Simulation summary

Crystal	Symmetry	Case	Functional	Result
tetragonal Al1 Ga1 Se5	I-4, No. 82	at 1.5 GPa	r2SCAN meta-GGA	static k value 21.7
trigonal Br6 K2 Th1	P-31m, No. 162	[11-20] axis strained uniaxially by +2%	rev-vdW-DF2	calculated min. direct gap 3.998 eV